Calculated properties

Q: What does transition-state theory on RPBE//r2SCAN+rVV10 give for the reaction WCl5 → WCl4* + Cl* (dissociative adsorption) on unpassivated TiN(100) surface (1.16 nm² simulation cell) (remark: r2SCAN+rVV10 missed its lab check on barriers; its electronic state is in doubt)?
A: The log10 of the rate constant of crossing the barrier in s⁻¹ (from the adsorbed state, 100 °C) is 0.1, the log10 of the rate constant of crossing the barrier in s⁻¹ (from the adsorbed state, 200 °C) is 2.8, the log10 of the rate constant of crossing the barrier in s⁻¹ (from the adsorbed state, 300 °C) is 4.5 and the log10 of the rate constant of crossing the barrier in s⁻¹ (from the adsorbed state, 400 °C) is 5.8.

Task: estimate the r2SCAN on HSE06 geometries result for F on O's site next to Mg on Hf's site in HfO2 (space group Pca21) (charge 0, spin 1/2, on the O site with 3 Hf at a mean 2.10 Å, about C1 symmetry, nucleus: F with 2 Hf at 2.10 to 2.22 Å and 1 Mg at 2.33 Å, part of the defect, 3.06 Å from the atom with the most spin) (remark: this charge is never the stable one; the electron may be partly the host's own).
Answer: net spin on the atom (in its Voronoi cell) 0.000 electrons

Task: estimate the harmonic transition-state theory on rev-vdW-DF2 result for the reaction SiH4* → SiH3* + H* on Si-terminated tetragonal WSi2(112) precovered with 14.5 Si per nm² (1.24 nm² cell) (remark: this method missed its lab check on clean surfaces' barriers; the surface itself rearranges; the layer rearranges into a lower form than its reference; the search may have missed a lower arrangement of the layer).
Answer: log10 of the reaction probability per collision from the gas (300 °C) -2.1

Q: What does transition-state theory with Eckart tunneling on ωB97M-V//ωB97X-D3(BJ) give for the gas-phase protolysis SiH3N(CH3)2 + CH3CH2OH → SiH2(N(CH3)2)(OCH2CH3) + H2 (remark: this method missed its lab check on rates)?
A: The log10 of the rate constant in cm³ molecule⁻¹ s⁻¹ (100 °C, high-pressure limit) is -30.3, the log10 of the rate constant in cm³ molecule⁻¹ s⁻¹ (200 °C, high-pressure limit) is -27.2, the log10 of the rate constant in cm³ molecule⁻¹ s⁻¹ (300 °C, high-pressure limit) is -25.2 and the log10 of the rate constant in cm³ molecule⁻¹ s⁻¹ (400 °C, high-pressure limit) is -23.7.

Q: What does optB88-vdW//rev-vdW-DF2 give for the reaction cyclo[CCHCHCHCH]* → cyclo[CCCHCHCH]* + H* on Hf/N-terminated HfN(100) (remark: the same calculation in rev-vdW-DF2 missed its lab check)?
A: The activation barrier from the adsorbed reactant is 1.72 eV.

Q: What does PBEsol ΔSCF on r2SCAN+rVV10 geometries give for an N atom (in C11H25HfN3; bonded to 2 C and Hf) of reacted HfCp(NMe2)3 (turned into C11H25HfN3 (with H2 from the slab, on O)) on hydroxylated β-Ga₂O₃(010) surface with 5.8 terminal and 5.8 bridging OH groups per nm² (0.73 nm⁻² coverage) (remark: not checked against measurements; other products may be lower)?
A: The core-level N 1s binding-energy shift (relative to N bonded to 2 C and Hf in gaseous HfCp(NMe2)3, a mean over 3 such atoms) is 0.12 eV.

Task: estimate the LAK on r2SCAN geometries result for an O atom (bonded to 1 Ga and 2 Zn; 3.14 Å from the defect) at an O vacancy (charge 0; the missing O was bonded to 1 Ga and 3 Zn; nearest metals Zn at 1.6 Å, Zn at 1.6 Å, Zn at 1.9 Å, Ga at 2.2 Å and Ga at 3.2 Å) in gallium zinc oxide (amorphous, 1 Ga per 1 Zn) (remark: such values missed their lab check; a learned potential made the glass).
Answer: quadrupole coupling C_Q of ¹⁷O 4.78 MHz

Task: estimate the HSE06//r2SCAN+rVV10 result for the removal of one surface atom as ZrCl4(g) on bare ZrO₂(001) (monoclinic, rearranged, 2.8 O replaced per nm², 2 Cl added per O removed) (in-plane supercell area: 1.07 nm2) (remark: not checked against measurements; a rebuilt layer, which a real surface needn't reach; an upper bound).
Answer: removal energy (at the easiest site found, with any ligands taken from the surface) 3.23 eV

Task: estimate the DFT (r2SCAN) result for Pb on Te's site in alpha-TeO2 (space group P41212) (remark: this charge state isn't settled).
Answer: distance from the Pb atom to its nearest neighbour, O (charge +3) 2.25 Å, displacement of the Pb atom from the lattice site (charge +3) 1.06 Å, distance from the Pb atom to its nearest neighbour, O (charge 0) 2.09 Å, displacement of the Pb atom from the lattice site (charge 0) 0.02 Å, distance from the Pb atom to its nearest neighbour, O (charge -1) 2.19 Å and displacement of the Pb atom from the lattice site (charge -1) 0.21 Å

Task: estimate the HSE06-D3(BJ)//r2SCAN+rVV10 result for the reaction GeH3* + H* → GeH2* + H2(g) (elimination from an adsorbed fragment; the group's H leaves with the other site's H) at two bonded surface atoms (Ge-GeH3 and Ge-H) on otherwise H-terminated Ge(110) (1.36 nm² simulation cell) (remark: not checked against measurements).
Answer: reaction energy (to the separated products, at the best site found) 1.55 eV

Q: What does rev-vdW-DF2 give for the band of the rock of CH2 bonded to C and three Mo (one mode per cell) at the reacting site before the step Et* + H* → C2H6 (earlier: C2H6 dissociates at a bond to H) on bare Mo(110) (1.1 nm² cell) (remark: such values missed their lab check in r2SCAN+rVV10)?
A: The harmonic wavenumber is 630 cm-1.

Q: What does LAK on r2SCAN geometries give for an O atom (bonded to 3 In and 1 Ga; 2.84 Å from the defect) at an O vacancy holding two H (charge 0; as two H on metals; the missing O was bonded to 1 Ga and 3 Zn; nearest metals Zn at 1.9 Å, Zn at 2.0 Å, Zn at 2.5 Å, Ga at 3.2 Å and Zn at 3.3 Å) in amorphous In-Ga-Zn oxide (In:Ga:Zn = 2:1:3) (remark: such values missed their lab check; a learned potential made the glass; the sign means little, as η is near 1)?
A: The quadrupole coupling C_Q of ¹⁷O is -3.09 MHz.

Q: What does r2SCAN+rVV10 on r2SCAN geometries give for an excess W atom in a SiC:H dielectric with 42% H (q = +2 e, Fermi level in mid-gap, arithmetic mean over the global-minimum sites of the cells) (remark: not checked against measurements; the glass is a bond-switching model)?
A: The solution energy (against bulk W) is 5.74 eV and the solution energy (against a free W atom) is -2.61 eV.

Task: estimate the r2SCAN+rVV10 on rev-vdW-DF2 geometries result for an ordered monolayer of the alcohol C4H10O (R-OH → RO* + ½ H2, R = butyl) on bare Ir(111) (4.49 molecules per nm², 2 per cell) (remark: this kind of calculation missed its lab check; such changes were mostly too negative).
Answer: change in work function on coating -1.22 eV

Task: estimate the PBEsol on r2SCAN geometries result for dissolved Ir in purple plague (space group Fm3̄m) (Δμi ≤ 0 and vacancy E_f ≥ 0 as the only bounds on the rich limits, no limits from other compounds) (remark: the same calculation in r2SCAN missed its lab check).
Answer: equilibrium activation energy of diffusion by Al vacancies, from its most stable site (Au-rich) 3.69 eV and equilibrium activation energy of diffusion by Al vacancies, from its most stable site (Al-rich) 6.40 eV

Q: What does DFT (r2SCAN) give for Hf replacing Al in aluminum nitride (net magnetization 0 μB (q = +1), 1 μB (q = 0)) (remark: this method missed its lab check)?
A: The transition level above valence band (+1/0) is 4.34 eV and the transition level below conduction band (+1/0) is 0.57 eV.

Q: What does DD-RSH-CAM give for Sr replacing W in tungsten trioxide (space group P2₁/c)?
A: The distance from the Sr atom to its nearest neighbour, O (charge -2) is 2.27 Å, the displacement of the Sr atom from the lattice site (charge -2) is 0.37 Å, the distance from the Sr atom to its nearest neighbour, O (charge -4) is 2.25 Å and the displacement of the Sr atom from the lattice site (charge -4) is 0.17 Å.

Q: What does PBE0-D3(BJ)//ωB97X-D3(BJ) give for the gas-phase ligand exchange Hf(N(CH3)2)3Cp + AlH3 → HfH(N(CH3)2)3 + AlH2Cp (remark: not checked against measurements)?
A: The reaction enthalpy at 298 K is 78.4 kJ/mol.

Task: estimate the DFT (LDA) result for wurtzite-type Zn₀.₆₇Mg₀.₃₃O containing Ge at 4.17% of cation sites and charge-balancing cation vacancies at 4.17% of cation sites (σ = 0, Zn₂₈Mg₁₆Ge₂O₄₈ SQS (one configuration), homogeneous P reversal, wurtzite → h-BN-like → inverted wurtzite) (remark: not checked against measurements).
Answer: switching barrier 24.4 meV per formula unit, energy of the reversed state relative to the start, with the dopants left in place -2.6 meV per formula unit and spontaneous polarization (half the charge switched along c) 81.2 μC/cm²

Task: estimate the r2SCAN+rVV10 result for the reaction O-H* + SiMe(OMe)3 + H2O → O-SiMe(OMe)2* + MeOH + H2O (first ligand exchange) on (101) surface of α-cristobalite SiO₂ with 4.9 Q³ silanols per nm² (computational cell spanning 1.63 nm^2) (remark: charges from the smooth valence density).
Answer: Bader charge of the reacting Si atom at the transition state 3.11 e

Q: What does PBEsol (partly with r2SCAN force constants) + T-matrix and Boltzmann transport give for a substitutional S atom in silicon (neutral charge state) (remark: the same calculation in r2SCAN missed its lab check; rough, as it's largely extrapolated to long waves; rough, as its electronic state depends on the k-points; the force constants are rough; sensitive to a small gap between the defect's levels)?
A: The lattice thermal conductivity at 300 K (1e21 defects/cm³) is 19.1 W/(m K).

Task: estimate the hybrid DFT (HSE06) result for Ni on Y's site in rhombohedral YOF (space group R-3m).
Answer: distance from the Ni atom to its nearest neighbour, O (charge -1) 1.98 Å, displacement of the Ni atom from the lattice site (charge -1) 0.50 Å, distance from the Ni atom to its nearest neighbour, O (charge -2) 1.99 Å and displacement of the Ni atom from the lattice site (charge -2) 1.06 Å

Task: estimate the DFT (r2SCAN) result for Sb replacing Ni in nickel disilicide (space group Fm3̄m) (remark: not checked against measurements).
Answer: solution energy (against bulk Sb and bulk Ni) 6.15 eV

Task: estimate the HSE06 on r2SCAN geometries result for InSb:P (F-43m, N_P = 4.5×10²⁰ cm⁻³, 3.12% of Sb sites) (periodic doping, neutral charge state, lattice vectors held at pristine r2SCAN+rVV10 values, SOC off) (remark: not checked against measurements).
Answer: band velocity relative to the undoped band's (corrected for the array's band folding, conduction band, at the level that one electron per dopant would reach) 0.98, spectral weight kept by the unfolded band (conduction band, at the level that one electron per dopant would reach) 98 %, share of the band on P (conduction band, at the level that one electron per dopant would reach) 2.6 % and share of the band on the replaced atom before doping (conduction band, at the level that one electron per dopant would reach) 1.5 %

Task: estimate the r2SCAN on HSE06 geometries result for F replacing O neighboring Zr replacing Y in cubic yttrium oxide (space group Ia3̄) (charge +1, spin 1/2, on the Y site with 6 O at a mean 2.28 Å, about C1 symmetry, nucleus: Y with 6 O at 2.25 to 2.34 Å, 3.48 Å from the atom with the most spin).
Answer: net spin on the atom (in its Voronoi cell) 0.004 electrons

Task: estimate the DFT (r2SCAN) result for an O atom (bonded to 4 Zn; 3.81 Å from the defect) at interstitial H (charge -1; as a hydroxyl; nearest metals Ga at 2.4 Å, Zn at 2.4 Å, Zn at 2.8 Å, Zn at 3.0 Å and Zn at 3.1 Å) in gallium zinc oxide (amorphous, 1 Ga per 5 Zn) (remark: such values missed their lab check; a learned potential made the glass; metals trap two of the electrons, and in HSE06 such forms are almost never as stable as charge +1; includes a lasting rearrangement of the glass; the sign means little, as η is near 1).
Answer: quadrupole coupling C_Q of ¹⁷O 2.43 MHz and field-gradient asymmetry η 0.94

Task: estimate the rev-vdW-DF2 result for an ordered monolayer of the thiol C8H18S (R-SH → RS* + ½ H2, R = octyl) on bare Ru(10-10) (3.49 molecules per nm², 2 per cell) (remark: this kind of calculation missed its lab check).
Answer: monolayer thickness (from the uncoated surface's top atom to the molecules', not counting H) 8.1 Å

Q: What does HSE06 on r2SCAN geometries give for interstitially incorporated Co in amorphous TiSi₂O₆ (in charge state +2, mean value across supercells) (remark: not checked against measurements; a learned potential made the glass)?
A: The barrier to migrate 10 Å from its lowest site is 1.56 eV.

Task: estimate the DFT (r2SCAN) result for an O atom (bonded to 2 In and 2 Zn; 3.18 Å from the defect) at interstitial H (charge +1; as a hydroxyl; nearest metals Zn at 2.4 Å, Zn at 2.4 Å, Zn at 2.5 Å, In at 2.8 Å and Ga at 2.8 Å) in amorphous In-Ga-Zn oxide (In:Ga:Zn = 1:3:6) (remark: such values missed their lab check; a learned potential made the glass; includes a lasting rearrangement of the glass).
Answer: quadrupole coupling C_Q of ¹⁷O -3.30 MHz and field-gradient asymmetry η 0.31

Q: What does PBE0-D3(BJ)//ωB97X-D3(BJ) give for the product complex formed when Sc(N(CH₃)₂)3 is silylated by SiH₄ in the gas phase to Sc(N(CH₃)₂)2(SiH₃) and HN(CH₃)₂ (calculated as a singlet) (remark: not checked against measurements)?
A: The enthalpy at 298 K relative to the separated reactants is -50.7 kJ/mol.

Q: What does ωB97X-D3(BJ) give for the transition state of the gas-phase protolysis Rh(C2H4)2Cp + CH3C(O)OH → Rh(CH3C(O)O)(C2H4)2 + CpH (singlet pathway)?
A: The magnitude of the imaginary frequency is 1517 cm-1 and the total Hirshfeld charge on the first reactant's atoms is 0.09 e.

Q: What does PBEsol on r2SCAN+rVV10 geometries give for a free-standing (100) film of 6 cation layers cut from β (C2/m) Ga2O3 (indexed on a 12.2 × 3.0 × 5.8 Å cell, 2×1 cell, bare, doped with 1 In for Ga per 35 Å² cell, dopants in the second cation layer) (remark: not checked against measurements)?
A: The solution energy (taking up bixbyite In2O3 and giving off β-Ga2O3) is 0.284 eV per In and the change on doping in the vacuum-level step (face near the dopants minus far face) is -0.14 eV.